Calculated properties

H<sub>3</sub>O⁺-mediated Ga–O bond hydrolysis in Ga(OH)<sub>2</sub>(H<sub>2</sub>O)–OGa(OH)<sub>2</sub>(H<sub>2</sub>O) (Ga<sub>2</sub>O<sub>3</sub> cluster model) in aqueous solution, reactants plus 3 explicit H2O, etchant conc. 1 M, hydrolysis route / ωB97M-V/SMD//B3LYP-D4 (remark: this method missed its lab check; the metal has fewer neighbors than in many solids, so may react far more easily than its film; the metal may hold too few waters; ωB97M-V's barriers on metals are below measured ones; forms with a further bridge, which can be much lower, were left out) / contribution of the gas-phase electronic energy to Δ‡G at T = 25 °C: 46.0 kJ/mol / implicit solvation contribution to the free energy barrier at 25 °C: -1.7 kJ/mol / vibrational zero-point term in the activation Gibbs energy at T = 25 °C: -7.0 kJ/mol / thermal enthalpy component of the free energy barrier at 25 °C: -0.8 kJ/mol / contribution of the entropy of activation to ΔG‡ at 25 °C (−TΔS‡): 0.1 kJ/mol
Si–Si bond scission in Si(SiH<sub>3</sub>)(SnH<sub>3</sub>)(OH)-SiH<sub>3</sub> (SiGeSn cluster model) by aqueous F⁻, associative pathway, 3 additional explicit waters, etchant concentration 1 mol/L / ωB97M-V/SMD//B3LYP-D4 (remark: this method missed its lab check) / contribution of the gas-phase electronic energy to Δ‡G at T = 25 °C: -72.8 kJ/mol / implicit solvation contribution to the free energy barrier at 25 °C: 81.6 kJ/mol / vibrational zero-point term in the activation Gibbs energy at T = 25 °C: 4.1 kJ/mol / thermal enthalpy component of the free energy barrier at 25 °C: 0.2 kJ/mol / contribution of the entropy of activation to ΔG‡ at 25 °C (−TΔS‡): 55.0 kJ/mol
H<sub>2</sub>O<sub>2</sub>-driven Si–Ge bond oxidation involving H<sub>3</sub>O⁺ in aqueous medium for a cluster mimicking SiGe (Si(GeH<sub>3</sub>)(OH)<sub>2</sub>-GeH<sub>3</sub>), 3 extra explicit H2O, preassociated etchant at 1 mol/L, multistep oxidation / ωB97M-V/SMD//B3LYP-D4 (remark: this method missed its lab check; ωB97M-V's barriers for Ge and SiGe are far above those from measured etch rates) / contribution of the gas-phase electronic energy to Δ‡G at T = 25 °C: -44.3 kJ/mol / implicit solvation contribution to the free energy barrier at 25 °C: 68.6 kJ/mol / vibrational zero-point term in the activation Gibbs energy at T = 25 °C: 0.1 kJ/mol / thermal enthalpy component of the free energy barrier at 25 °C: -1.4 kJ/mol / contribution of the entropy of activation to ΔG‡ at 25 °C (−TΔS‡): 56.8 kJ/mol
aqueous-phase silicon–nitrogen bond hydrolysis assisted by H<sub>2</sub>SO<sub>4</sub> in silicon nitride modeled as the Si(NH<sub>2</sub>)<sub>3</sub>-NHSiH<sub>3</sub> cluster, associative mechanism, 3 additional explicit waters, preformed etchant complex at 1 mol/L / ωB97M-V/SMD//B3LYP-D4 (remark: this method missed its lab check; probably overstates the barrier, as another protonated group would leave first; another path, with a much lower barrier, may be taken instead; ωB97M-V's Si-N barriers are far below those from measured etch rates) / contribution of the gas-phase electronic energy to Δ‡G at T = 25 °C: 20.8 kJ/mol / implicit solvation contribution to the free energy barrier at 25 °C: 10.9 kJ/mol / vibrational zero-point term in the activation Gibbs energy at T = 25 °C: 2.1 kJ/mol / thermal enthalpy component of the free energy barrier at 25 °C: -2.2 kJ/mol / contribution of the entropy of activation to ΔG‡ at 25 °C (−TΔS‡): 4.6 kJ/mol
aqueous-phase Si–N bond breaking by HCl in silicon nitride modeled by the Si(NH<sub>2</sub>)<sub>2</sub>(OH)-NHSiH<sub>3</sub> cluster, associative mechanism, 3 additional explicit waters, preformed etchant complex at 1 mol/L / ωB97M-V/SMD//B3LYP-D4 (remark: this method missed its lab check; probably overstates the barrier, as another protonated group would leave first; ωB97M-V's Si-N barriers are far below those from measured etch rates) / contribution of the gas-phase electronic energy to Δ‡G at T = 25 °C: 115.7 kJ/mol / implicit solvation contribution to the free energy barrier at 25 °C: -21.7 kJ/mol / vibrational zero-point term in the activation Gibbs energy at T = 25 °C: 2.1 kJ/mol / thermal enthalpy component of the free energy barrier at 25 °C: -4.1 kJ/mol / contribution of the entropy of activation to ΔG‡ at 25 °C (−TΔS‡): 11.0 kJ/mol
NH<sub>3</sub>-facilitated water attack on cluster-modeled In<sub>2</sub>O<sub>3</sub> (In(OH)<sub>2</sub>(H<sub>2</sub>O)-OIn(OH)<sub>2</sub>(H<sub>2</sub>O)) with In-O bond rupture in an aqueous medium, reactants plus 3 explicit H2O, etchant conc. 1 M, hydrolysis route / ωB97M-V/SMD//B3LYP-D4 (remark: this method missed its lab check; the metal has fewer neighbors than in many solids, so may react far more easily than its film; the metal may hold too few waters; ωB97M-V's barriers on metals are below measured ones; forms with a further bridge, which can be much lower, were left out) / contribution of the gas-phase electronic energy to Δ‡G at T = 25 °C: 44.6 kJ/mol / implicit solvation contribution to the free energy barrier at 25 °C: -4.4 kJ/mol / vibrational zero-point term in the activation Gibbs energy at T = 25 °C: -1.0 kJ/mol / thermal enthalpy component of the free energy barrier at 25 °C: -0.3 kJ/mol / contribution of the entropy of activation to ΔG‡ at 25 °C (−TΔS‡): -1.1 kJ/mol
the aqueous cleavage of the Si-O bond of Si(OH)3-OH by HF2⁻, 3 further explicit waters, etchant at 1 mol/L, associative path / ωB97M-V/SMD//B3LYP-D4 (remark: this method missed its lab check) / contribution of the gas-phase electronic energy to Δ‡G at T = 25 °C: -82.2 kJ/mol / implicit solvation contribution to the free energy barrier at 25 °C: 65.7 kJ/mol / vibrational zero-point term in the activation Gibbs energy at T = 25 °C: 10.6 kJ/mol / thermal enthalpy component of the free energy barrier at 25 °C: -3.0 kJ/mol / contribution of the entropy of activation to ΔG‡ at 25 °C (−TΔS‡): 58.0 kJ/mol
aqueous Sn-O scission with F⁻ as the etching species (Sn(OH)<sub>3</sub>-OSn(OH)<sub>3</sub> cluster for SnO<sub>2</sub>), 1 further explicit water, etchant at 1 mol/L, a path on which the metal first binds the new group / ωB97M-V/SMD//B3LYP-D4 (remark: this method missed its lab check; the metal has fewer neighbors than in many solids, so may react far more easily than its film; the metal may hold too few waters; with so few waters the separated reactants lie too high, so the etchant seems too reactive; ωB97M-V's barriers on metals are below measured ones; forms with a further bridge, which can be much lower, were left out) / contribution of the gas-phase electronic energy to Δ‡G at T = 25 °C: 52.8 kJ/mol / implicit solvation contribution to the free energy barrier at 25 °C: 17.3 kJ/mol / vibrational zero-point term in the activation Gibbs energy at T = 25 °C: -1.4 kJ/mol / thermal enthalpy component of the free energy barrier at 25 °C: -2.9 kJ/mol / contribution of the entropy of activation to ΔG‡ at 25 °C (−TΔS‡): 4.9 kJ/mol
aqueous Ge-Si scission with F⁻ as the etching species (Ge(SiH<sub>3</sub>)<sub>2</sub>(OH)-SiH<sub>3</sub> cluster for SiGe), associative pathway, 3 additional explicit waters, etchant concentration 1 mol/L / ωB97M-V/SMD//B3LYP-D4 (remark: this method missed its lab check; ωB97M-V's barriers for Ge and SiGe are far above those from measured etch rates) / contribution of the gas-phase electronic energy to Δ‡G at T = 25 °C: 11.2 kJ/mol / implicit solvation contribution to the free energy barrier at 25 °C: 78.5 kJ/mol / vibrational zero-point term in the activation Gibbs energy at T = 25 °C: -5.6 kJ/mol / thermal enthalpy component of the free energy barrier at 25 °C: -2.2 kJ/mol / contribution of the entropy of activation to ΔG‡ at 25 °C (−TΔS‡): 60.3 kJ/mol
aqueous cleavage of the Sn-O bond of Sn(CH3)(OH)2-OSn(OH)2CH3 (a cluster model of a tin-oxo resist) by F⁻, 3 extra explicit H2O, [etchant] = 1 M, incoming ligand coordinates to the metal first / ωB97M-V/SMD//B3LYP-D4 (remark: this method missed its lab check; the metal has fewer neighbors than in many solids, so may react far more easily than its film; the metal may hold too few waters; ωB97M-V's barriers on metals are below measured ones; forms with a further bridge, which can be much lower, were left out) / contribution of the gas-phase electronic energy to Δ‡G at T = 25 °C: 35.2 kJ/mol / implicit solvation contribution to the free energy barrier at 25 °C: 6.9 kJ/mol / vibrational zero-point term in the activation Gibbs energy at T = 25 °C: -4.8 kJ/mol / thermal enthalpy component of the free energy barrier at 25 °C: -0.3 kJ/mol / contribution of the entropy of activation to ΔG‡ at 25 °C (−TΔS‡): -0.5 kJ/mol
aqueous cleavage of the Sn-O bond of Sn(OH)3-OGa(OH)2(H2O) (a cluster model of an oxide of In, Ga, Zn or Sn, such as IGZO or ITO) by oxalic acid, 3 extra explicit H2O, [etchant] = 1 M, incoming ligand coordinates to the metal first / ωB97M-V/SMD//B3LYP-D4 (remark: this method missed its lab check; the metal has fewer neighbors than in many solids, so may react far more easily than its film; the metal may hold too few waters; ωB97M-V's barriers on metals are below measured ones; forms with a further bridge, which can be much lower, were left out) / contribution of the gas-phase electronic energy to Δ‡G at T = 25 °C: 112.6 kJ/mol / implicit solvation contribution to the free energy barrier at 25 °C: -51.6 kJ/mol / vibrational zero-point term in the activation Gibbs energy at T = 25 °C: -5.7 kJ/mol / thermal enthalpy component of the free energy barrier at 25 °C: -2.2 kJ/mol / contribution of the entropy of activation to ΔG‡ at 25 °C (−TΔS‡): 3.0 kJ/mol
H<sub>3</sub>O⁺-mediated Si–O bond hydrolysis in Si(OH)<sub>3</sub>–OSiH<sub>3</sub> (SiO<sub>2</sub> cluster model) in aqueous solution, associative pathway, 2 additional explicit waters, etchant concentration 1 mol/L / ωB97M-V/SMD//B3LYP-D4 (remark: this method missed its lab check; probably too high, as the hydronium must stay beside the bond) / contribution of the gas-phase electronic energy to Δ‡G at T = 25 °C: -40.6 kJ/mol / implicit solvation contribution to the free energy barrier at 25 °C: 65.7 kJ/mol / vibrational zero-point term in the activation Gibbs energy at T = 25 °C: 2.1 kJ/mol / thermal enthalpy component of the free energy barrier at 25 °C: -1.8 kJ/mol / contribution of the entropy of activation to ΔG‡ at 25 °C (−TΔS‡): 54.1 kJ/mol
Si–O bond cleavage by H<sub>2</sub>SO<sub>4</sub> in the low-k organosilicate cluster model Si(OSiH<sub>3</sub>)<sub>2</sub>(CH<sub>3</sub>)-OSiH<sub>3</sub> in aqueous solution, associative mechanism, 3 additional explicit waters, preformed etchant complex at 1 mol/L / ωB97M-V/SMD//B3LYP-D4 (remark: this method missed its lab check) / contribution of the gas-phase electronic energy to Δ‡G at T = 25 °C: 9.4 kJ/mol / implicit solvation contribution to the free energy barrier at 25 °C: 8.1 kJ/mol / vibrational zero-point term in the activation Gibbs energy at T = 25 °C: 3.1 kJ/mol / thermal enthalpy component of the free energy barrier at 25 °C: -0.5 kJ/mol / contribution of the entropy of activation to ΔG‡ at 25 °C (−TΔS‡): 62.3 kJ/mol
hydrolysis of the Si–N bond in the silicon nitride cluster model Si(NH<sub>2</sub>)(OH)<sub>2</sub>-NH<sub>2</sub> by water in aqueous solution, 3 additional explicit water molecules, pure water, associative mechanism / ωB97M-V/SMD//B3LYP-D4 (remark: this method missed its lab check; ωB97M-V's Si-N barriers are far below those from measured etch rates) / contribution of the gas-phase electronic energy to Δ‡G at T = 25 °C: 26.1 kJ/mol / implicit solvation contribution to the free energy barrier at 25 °C: -22.7 kJ/mol / vibrational zero-point term in the activation Gibbs energy at T = 25 °C: 7.0 kJ/mol / thermal enthalpy component of the free energy barrier at 25 °C: -4.1 kJ/mol / contribution of the entropy of activation to ΔG‡ at 25 °C (−TΔS‡): 50.6 kJ/mol
aqueous oxidation of the Si-Si bond of Si(OSiH3)3-SiH3 (a cluster model of silicon under its native oxide) by peracetic acid, stepwise oxidation mechanism, 3 additional explicit waters, etchant concentration 1 mol/L / ωB97M-V/SMD//B3LYP-D4 (remark: this method missed its lab check) / contribution of the gas-phase electronic energy to Δ‡G at T = 25 °C: 46.8 kJ/mol / implicit solvation contribution to the free energy barrier at 25 °C: -30.3 kJ/mol / vibrational zero-point term in the activation Gibbs energy at T = 25 °C: 2.8 kJ/mol / thermal enthalpy component of the free energy barrier at 25 °C: -4.4 kJ/mol / contribution of the entropy of activation to ΔG‡ at 25 °C (−TΔS‡): 70.6 kJ/mol
the aqueous cleavage of the Si-N bond of Si(CH3)3-NHSiH3 (a cluster model of SiCN) by HF2⁻, 3 further explicit waters, etchant at 1 mol/L, associative path / ωB97M-V/SMD//B3LYP-D4 (remark: this method missed its lab check; ωB97M-V's Si-N barriers are far below those from measured etch rates) / contribution of the gas-phase electronic energy to Δ‡G at T = 25 °C: 53.4 kJ/mol / implicit solvation contribution to the free energy barrier at 25 °C: -40.5 kJ/mol / vibrational zero-point term in the activation Gibbs energy at T = 25 °C: 13.7 kJ/mol / thermal enthalpy component of the free energy barrier at 25 °C: 1.3 kJ/mol / contribution of the entropy of activation to ΔG‡ at 25 °C (−TΔS‡): 48.7 kJ/mol
aqueous cleavage of the Si-O bond of Si(OH)3-OC2H5 (a cluster model of deposited SiO2) by acid hydrolysis with H3O⁺, associative pathway, 3 additional explicit waters, etchant concentration 1 mol/L / ωB97M-V/SMD//B3LYP-D4 (remark: this method missed its lab check; probably too high, as the hydronium must stay beside the bond) / contribution of the gas-phase electronic energy to Δ‡G at T = 25 °C: -56.7 kJ/mol / implicit solvation contribution to the free energy barrier at 25 °C: 52.0 kJ/mol / vibrational zero-point term in the activation Gibbs energy at T = 25 °C: 10.6 kJ/mol / thermal enthalpy component of the free energy barrier at 25 °C: -6.2 kJ/mol / contribution of the entropy of activation to ΔG‡ at 25 °C (−TΔS‡): 67.9 kJ/mol
the aqueous cleavage of the Si-H bond of Si(SiH3)3-H (a cluster model of silicon) by OH⁻ with N(CH3)4⁺, 3 further explicit waters, etchant at 1 mol/L, its parts already together, associative path / ωB97M-V/SMD//B3LYP-D4 (remark: this method missed its lab check) / contribution of the gas-phase electronic energy to Δ‡G at T = 25 °C: -28.4 kJ/mol / implicit solvation contribution to the free energy barrier at 25 °C: 56.7 kJ/mol / vibrational zero-point term in the activation Gibbs energy at T = 25 °C: -8.1 kJ/mol / thermal enthalpy component of the free energy barrier at 25 °C: 0.5 kJ/mol / contribution of the entropy of activation to ΔG‡ at 25 °C (−TΔS‡): 54.2 kJ/mol
Ge–H bond cleavage in the germanium cluster model GeH(GeH<sub>3</sub>)<sub>2</sub>-H by OH⁻ in aqueous solution, no further explicit waters, etchant at 1 mol/L, direct path with no adduct / ωB97M-V/SMD//B3LYP-D4 (remark: this method missed its lab check; rough, as its top isn't a saddle; with so few waters the separated reactants lie too high, so the etchant seems too reactive; ωB97M-V's barriers for Ge and SiGe are far above those from measured etch rates) / contribution of the gas-phase electronic energy to Δ‡G at T = 25 °C: -51.0 kJ/mol / implicit solvation contribution to the free energy barrier at 25 °C: 105.8 kJ/mol / vibrational zero-point term in the activation Gibbs energy at T = 25 °C: -3.4 kJ/mol / thermal enthalpy component of the free energy barrier at 25 °C: -0.2 kJ/mol / contribution of the entropy of activation to ΔG‡ at 25 °C (−TΔS‡): 28.7 kJ/mol
the aqueous cleavage of the Si-O bond of Si(OH)3-OGe(OH)3 (a cluster model of SiGe's oxide) by OH⁻, 3 further explicit waters, etchant at 1 mol/L, associative path / ωB97M-V/SMD//B3LYP-D4 (remark: this method missed its lab check) / contribution of the gas-phase electronic energy to Δ‡G at T = 25 °C: 54.9 kJ/mol / implicit solvation contribution to the free energy barrier at 25 °C: -10.4 kJ/mol / vibrational zero-point term in the activation Gibbs energy at T = 25 °C: -1.2 kJ/mol / thermal enthalpy component of the free energy barrier at 25 °C: -4.1 kJ/mol / contribution of the entropy of activation to ΔG‡ at 25 °C (−TΔS‡): 9.1 kJ/mol
H<sub>2</sub>O<sub>2</sub>-induced Ge–Ge bond oxidation in a GeH<sub>2</sub>(GeH<sub>3</sub>)-GeH<sub>3</sub> cluster modeling elemental Ge under aqueous conditions, 3 additional explicit water molecules, 1 M etchant, single-step oxidation / ωB97M-V/SMD//B3LYP-D4 (remark: this method missed its lab check; B3LYP-D4 and ωB97M-V disagree, so the saddle may be misplaced; probably too high, as this functional overestimates saddles with a long O-O bond; ωB97M-V's barriers for Ge and SiGe are far above those from measured etch rates) / contribution of the gas-phase electronic energy to Δ‡G at T = 25 °C: 81.2 kJ/mol / implicit solvation contribution to the free energy barrier at 25 °C: 50.9 kJ/mol / vibrational zero-point term in the activation Gibbs energy at T = 25 °C: -2.9 kJ/mol / thermal enthalpy component of the free energy barrier at 25 °C: 1.7 kJ/mol / contribution of the entropy of activation to ΔG‡ at 25 °C (−TΔS‡): 48.6 kJ/mol
acid hydrolysis of the Si–N bond in the silicon nitride cluster model Si(NH<sub>2</sub>)<sub>3</sub>-NHSi(NH<sub>2</sub>)<sub>3</sub> by H<sub>3</sub>O⁺ in aqueous solution, associative pathway, 3 additional explicit waters, etchant concentration 1 mol/L / ωB97M-V/SMD//B3LYP-D4 (remark: this method missed its lab check; probably overstates the barrier, as another protonated group would leave first; another path, with a much lower barrier, may be taken instead; ωB97M-V's Si-N barriers are far below those from measured etch rates) / contribution of the gas-phase electronic energy to Δ‡G at T = 25 °C: 81.4 kJ/mol / implicit solvation contribution to the free energy barrier at 25 °C: -10.3 kJ/mol / vibrational zero-point term in the activation Gibbs energy at T = 25 °C: -9.5 kJ/mol / thermal enthalpy component of the free energy barrier at 25 °C: 1.2 kJ/mol / contribution of the entropy of activation to ΔG‡ at 25 °C (−TΔS‡): -2.9 kJ/mol
the aqueous cleavage of the Sn-O bond of Sn(OH)3-OSn(OH)3 (a cluster model of SnO2) by water, 3 further explicit waters, in pure water, hydrolysis / ωB97M-V/SMD//B3LYP-D4 (remark: this method missed its lab check; the metal has fewer neighbors than in many solids, so may react far more easily than its film; the metal may hold too few waters; ωB97M-V's barriers on metals are below measured ones; forms with a further bridge, which can be much lower, were left out) / contribution of the gas-phase electronic energy to Δ‡G at T = 25 °C: 53.7 kJ/mol / implicit solvation contribution to the free energy barrier at 25 °C: -11.5 kJ/mol / vibrational zero-point term in the activation Gibbs energy at T = 25 °C: 0.5 kJ/mol / thermal enthalpy component of the free energy barrier at 25 °C: -2.6 kJ/mol / contribution of the entropy of activation to ΔG‡ at 25 °C (−TΔS‡): 5.1 kJ/mol
aqueous Ge-Si scission with F⁻ as the etching species (Ge(SiH<sub>3</sub>)(OH)<sub>2</sub>-SiH<sub>3</sub> cluster for SiGe), associative pathway, 2 additional explicit waters, etchant concentration 1 mol/L / ωB97M-V/SMD//B3LYP-D4 (remark: this method missed its lab check; ωB97M-V's barriers for Ge and SiGe are far above those from measured etch rates) / contribution of the gas-phase electronic energy to Δ‡G at T = 25 °C: -50.7 kJ/mol / implicit solvation contribution to the free energy barrier at 25 °C: 116.7 kJ/mol / vibrational zero-point term in the activation Gibbs energy at T = 25 °C: -7.4 kJ/mol / thermal enthalpy component of the free energy barrier at 25 °C: -0.7 kJ/mol / contribution of the entropy of activation to ΔG‡ at 25 °C (−TΔS‡): 49.6 kJ/mol